First-principles data

According to GGA-PBEsol, a neutral Ti antisite on the Bi site in BiTi<sub>4</sub>N<sub>2</sub>S in No. 187 (32-atom cell, from the pure elements) has a defect formation energy of 0.04 eV.

According to r²SCAN, a neutral Ge-site vacancy (site 1 of 4) in Sn<sub>3</sub>Ge<sub>4</sub>Si<sub>5</sub> in No. 1 (24-atom cell, from the pure elements) has a defect formation energy of 1.68 eV.

According to SevenNet-0+D3(BJ) (machine-learned potential), a neutral In-site vacancy (site 3 of 6) in In<sub>3</sub>PAs<sub>2</sub> in No. 156 (48-atom cell, from the pure elements) has a defect formation energy of 1.68 eV.

At the HSE level, a neutral Ga antisite on the In site in WGa<sub>3</sub>In<sub>3</sub>O<sub>12</sub> in No. 146 (38-atom cell, from the pure elements) shows a defect formation energy of -0.34 eV.

According to GGA-PBEsol, a neutral Sn vacancy in SnGeSi2O8 in P-4 (48-atom cell, from the pure elements) has a defect formation energy of 8.79 eV.

At the r²SCAN level, a neutral Ag-site vacancy (site 2 of 3) in GaZn<sub>3</sub>Ag<sub>4</sub>Ba<sub>2</sub> in No. 115 (30-atom cell, from the pure elements) shows a defect formation energy of 0.58 eV.

According to r2SCAN+SOC, a neutral Y-on-Pt antisite in YRhPt in Imma (36-atom cell, from the pure elements) (remark: doubtful: it includes the strain energy of another functional's geometry) has a defect formation energy of 2.06 eV.

According to HSE, a neutral Co antisite on the Cr site in CoCr<sub>4</sub>InSe<sub>8</sub> in No. 216 (28-atom cell, from the pure elements) (remark: doubtful: it includes the strain energy of another functional's geometry) has a defect formation energy of 0.62 eV.

According to GGA-PBEsol, a neutral Ir vacancy in UIrGa5 in P4/mmm (28-atom cell, from the pure elements) (remark: doubtful: the cells may be in different spin or electronic states, so their differences needn't come from the stated change) has a defect formation energy of 2.62 eV.

At the HSE level, a neutral F self-interstitial in Be<sub>3</sub>Sr<sub>3</sub>NaB<sub>3</sub>O<sub>9</sub>F<sub>4</sub> in No. 160 (46-atom cell, from the pure elements) shows a defect formation energy of -0.26 eV.

At the HSE level, a neutral Si-site vacancy in MoV<sub>2</sub>Si in No. 40 (32-atom cell, from the pure elements) (remark: doubtful: it includes the strain energy of another functional's geometry) shows a defect formation energy of 5.93 eV.

At the rev-vdW-DF2 level, a neutral Pt-on-Ge antisite (3-fold site) in La3Pt2Pd2Ge4 in Immm (33-atom cell, from the pure elements) (remark: doubtful: it includes the strain energy of another functional's geometry) shows a defect formation energy of 0.13 eV.

According to LDA, a neutral P-site vacancy (site 2 of 3) in ordered In<sub>0.4</sub>Ga<sub>0.6</sub>P in No. 5 (30-atom cell, from the pure elements) (remark: doubtful: it includes the strain energy of another functional's geometry) has a defect formation energy of 3.29 eV.

According to HSE, a neutral Ga-site vacancy (next to 2 Ga) in Ga<sub>3</sub>PdSr<sub>3</sub> in No. 2 (28-atom cell, from the pure elements) (remark: doubtful: it includes the strain energy of another functional's geometry) has a defect formation energy of 1.03 eV.

According to HSE, a neutral O vacancy (site 1 of 4) in UCu2P2O10 in C2/m (30-atom cell, chemical potentials of the pure elements) (remark: doubtful: it includes the strain energy of another functional's geometry) has a defect formation energy of 4.88 eV.

At the HSE level, a neutral N-site vacancy (site 3 of 3) in VNb<sub>4</sub>C<sub>2</sub>N<sub>3</sub> in No. 156 (40-atom cell, from the pure elements) (remark: doubtful: it includes the strain energy of another functional's geometry) shows a defect formation energy of 3.27 eV.